Calculated properties

1. hexagonal tantalum nitride (TaN) in P-62m, no. 189, bromine interstitial (Br_{i}), host N forced off its site and replaced there by Br, exposed to 1 bar Br2 gas, compound formation suppressed: PBEsol on rescaled r2SCAN geometries (remark: not checked against measurements; the small cell strains the interstitial, raising its energy) log10 of the solubility in Br atoms per host atom (100 °C) -122.5, log10 of the solubility in Br atoms per host atom (400 °C) -70.3, log10 of the solubility in Br atoms per host atom (800 °C) -46.0
2. cubic hafnium nitride (HfN) in Fm-3m, no. 225, bromine interstitial (Br_{i}), kick-out configuration with Br on the N site, in equilibrium with 1 bar HBr and 1 bar H2, provided no compound precipitates: PBEsol on rescaled r2SCAN geometries (remark: not checked against measurements; the small cell strains the interstitial, raising its energy) log10 of the solubility in Br atoms per host atom (100 °C) -147.7, log10 of the solubility in Br atoms per host atom (400 °C) -84.1, log10 of the solubility in Br atoms per host atom (800 °C) -54.6